With DFT-PBEsol, we obtain for ZrTi₂N₃ (space group P3̄m1, no. 164) ((0001) in-plane biaxial strain of -3%) an average volume per atom of 9.8 Å3/atom. Calculations on CuNiSeTe (space group R3m, no. 160) (pressurized to 8 GPa) with AM05 yield an average volume per atom of 16.0 Å3/atom. Calculations on LaAgO2 (space group P63/mmc) (at 10 GPa) with DFT-PBE yield an average volume per atom of 18.0 Å3/atom. Calculations on Sr₅Ge₃H (space group I4/mcm, no. 140) with PBE+D3(BJ) yield an average volume per atom of 28.8 Å3/atom.